DFT results

Crystal & Symmetry & Case & Functional & Remark & VBM depth below vacuum [eV] \\
\hline
InGaAl2N4 & C2/m & (010) surface, 7.5 Å film & MGGAC & - & 4.6 \\
monoclinic SrCuNiF$_6$ & C2 & (100) surface, 8.1 Å film & PBEsol & - & 6.2 \\
BaCuBiTe3 & P21/m & (010) surface, 13.2 Å film & HSE06 & - & 4.8 \\
tetragonal La$_2$PAs & P4/mmm & (110) surface, 6.0 Å film & r²SCAN & - & 3.7 \\
NbS2H & R3m & sheet, 3 layers & mTASK & doubtful & 6.6 \\
monoclinic Hf$_4$VS$_8$Se$_2$ & Cm & two-dimensional structure, 1 layer & HISS & doubtful: the reference from which the result counts may be unsound & 6.9 \\
NaLiZnSe2 & C2/m & (110) surface, 3.8 Å film & PBEsol & - & 5.2 \\
rhombohedral manganese disulfide (MnS$_2$) & R$\bar{3}$m & two-dimensional structure, 1 layer & r2SCAN+rVV10 & - & 6.0 \\
ScSbSe$_2$Te & - & two-dimensional structure & r²SCAN & doubtful & 5.0 \\
tetragonal magnesium sulfate (MgSO$_4$) & I4$_1$/amd & (110) surface, 11.6 Å film & TASK & - & 8.5 \\
monoclinic Ca$_5$S$_4$Se & C2/m & (010) surface, 4.0 Å film & HSE06 & - & 5.5 \\
orthorhombic zinc tantalate (ZnTa$_2$O$_6$) & Imm2 & (100) surface, 11.3 Å film & r²SCAN & - & 7.1 \\